DFT results

AlIrRuTi (No. 99), +2.4% (110) biaxial strain by DFT (PBE) → E_strain 19.99 meV per atom, mean in-plane stress σ_∥ (positive = tensile) 8.984 GPa
Sn₂LaKO₆ (No. 123), +2% (001) biaxial strain by DFT (PBEsol) → E_strain 9.638 meV per atom, mean in-plane stress σ_∥ (positive = tensile) 5.823 GPa
GaTaCGe (P3m1), +1% biaxial strain in the (0001) plane by SevenNet-0 (machine-learned potential) (remark: doubtful: it relaxed to a cell whose proportions differ from the given one's by over 8%) → E_strain 1.178 meV per atom, mean in-plane stress σ_∥ (positive = tensile) 1.111 GPa
GaSe, sheet, -3% uniaxial strain in its plane, at right angles to a shortest lattice vector by MACE-MPA-0 (machine-learned potential) → E_strain 5.846 meV per atom, uniaxial stress (tension positive) -2.002 N/m
spinel CoCr2O4 (Fd-3m), -2.4% biaxial strain in the (001) plane, other dimensions held by MACE-MPA-0 (machine-learned potential) → E_strain 15.89 meV per atom, mean in-plane stress σ_∥ (positive = tensile) -10.51 GPa
rock-salt lithium chloride (No. 225), uniaxial strain ε = -2% along [111] by PET-MAD-S 1.6 (machine-learned potential) → E_strain 1.275 meV per atom, uniaxial normal stress (compression negative) -1.225 GPa
PbGePBr (No. 31), +1% (010) biaxial strain by DFT (LDA) → E_strain 1.300 meV per atom, mean in-plane stress σ_∥ (positive = tensile) 0.861 GPa
CdSnO3 (C2/m), +2% biaxial strain in the (010) plane by DFT (LDA) → E_strain 6.939 meV per atom, mean in-plane stress σ_∥ (positive = tensile) 4.076 GPa
WAsBr, sheet, +2% biaxial strain in its plane by DFT (PBEsol) → E_strain 8.609 meV per atom, average in-plane stress σ_2D (+ tensile, − compressive) 2.228 N/m
Ti₂SrPbO₆ (No. 99), uniaxial strain ε = -1.5% along [110] by WC → E_strain 2.303 meV per atom, uniaxial normal stress (compression negative) -4.024 GPa
Sn₅Ge₃O₈ (No. 44), (001) biaxial strain, ε_∥ = +2.25%, ε_⊥ = 0 by r²SCAN+rVV10 → E_strain 10.74 meV per atom, mean in-plane stress σ_∥ (positive = tensile) 4.558 GPa
InPdLu (No. 189), +2% (0001) biaxial strain by DFT (r2SCAN) (remark: doubtful) → E_strain 7.755 meV per atom
BiSbTe₃ (No. 10), uniaxial strain ε = +3% along [010] by vdW-DF-cx (remark: doubtful) → E_strain 4.082 meV per atom
lanthanum lutetium oxide (No. 156), [0001], [11̄00] shear strain component = +6.75% by CHGNet 0.3.0 (machine-learned potential) → E_strain 9.889 meV per atom, tangential stress 2.726 GPa
BiSnSbTe₄, two-dimensional structure, biaxial in-plane strain ε = +3% by PET-OMAD-S (machine-learned potential) → E_strain 9.389 meV per atom, average in-plane stress σ_2D (+ tensile, − compressive) 2.067 N/m
Nb₂ZrHfN₄ (No. 25), -2% (001) biaxial strain by PET-OMat-S (machine-learned potential) → E_strain 16.49 meV per atom, mean in-plane stress σ_∥ (positive = tensile) -11.87 GPa
La2BiSb3 (Aem2), -1% biaxial strain in the (001) plane by PET-MAD-S 1.6 (machine-learned potential) → E_strain 1.867 meV per atom, mean in-plane stress σ_∥ (positive = tensile) -0.973 GPa
Ge₂STe (No. 6), +1.6% (001) biaxial strain by PET-OMat-S (machine-learned potential) → E_strain 2.992 meV per atom, mean in-plane stress σ_∥ (positive = tensile) 1.069 GPa
BaPdNiAs2 (I-4m2), +0.5% biaxial strain in the (110) plane by MACE-MPA-0 (machine-learned potential) → E_strain 0.233 meV per atom, mean in-plane stress σ_∥ (positive = tensile) 0.347 GPa
germanium monosulfide (No. 160), -0.75% (0001) biaxial strain by DFT (LDA) → E_strain 0.873 meV per atom, mean in-plane stress σ_∥ (positive = tensile) -0.933 GPa
BiTaNa₂O₆ (No. 123), +2% uniaxial deformation along [100], cell otherwise fixed by DFT (PBEsol) → E_strain 5.598 meV per atom, uniaxial normal stress (compression negative) 6.100 GPa
AlLaSi (No. 109), +1.2% (001) biaxial strain by DFT (LDA) → E_strain 2.774 meV per atom, mean in-plane stress σ_∥ (positive = tensile) 1.703 GPa
Al₂NP (No. 160), +2.4% (0001) biaxial strain by DFT (LDA) → E_strain 11.03 meV per atom, mean in-plane stress σ_∥ (positive = tensile) 5.154 GPa
Si₂GeSn (No. 115), -1.5% (001) biaxial strain by GFN1-xTB (tight binding) → E_strain 3.049 meV per atom, mean in-plane stress σ_∥ (positive = tensile) -1.232 GPa
V5B2Si (I4/mcm), +1.2% uniaxial strain along [100] by PET-OMat-S (machine-learned potential) → E_strain 2.016 meV per atom, uniaxial normal stress (compression negative) 4.865 GPa
Li₂NaF₃ (No. 10), +1% (010) biaxial strain by DFT (PBEsol) → E_strain 0.427 meV per atom, mean in-plane stress σ_∥ (positive = tensile) 1.255 GPa
ZnHgS₂ (No. 156), uniaxial strain ε = +0.8% along [0001] by DFT (PBE) → E_strain 0.411 meV per atom, uniaxial normal stress (compression negative) 0.730 GPa
AlGa₇P₆Sb₂ (No. 6), (001) biaxial strain, ε_∥ = -3%, ε_⊥ = 0 by DFT (PBEsol) → E_strain 23.35 meV per atom, mean in-plane stress σ_∥ (positive = tensile) -5.867 GPa
GeSiO₄ (No. 5), (001) biaxial strain, ε_∥ = +1.6%, ε_⊥ = 0 by DFT (LDA) → E_strain 0.974 meV per atom, mean in-plane stress σ_∥ (positive = tensile) 1.015 GPa
MoGeSi (No. 107), +1% (001) biaxial strain by DFT (PBEsol) → E_strain 3.648 meV per atom, mean in-plane stress σ_∥ (positive = tensile) 4.142 GPa
NiPtRu₂ (No. 123), uniaxial strain ε = -1.2% along [100] by PET-OMat-S (machine-learned potential) → E_strain 1.548 meV per atom, uniaxial normal stress (compression negative) -3.040 GPa
Zn₄LaCe (No. 44), -0.75% (001) biaxial strain by MACE-MPA-0 (machine-learned potential) → E_strain 0.521 meV per atom, mean in-plane stress σ_∥ (positive = tensile) -0.506 GPa